Calculations on S on Al's site near Al on Ru's site in AlRu [Pm-3m] with PBEsol (remark: not checked against measurements; may not be converged with the cell's size) yield a formation-energy difference from S_Ru of -0.44 eV.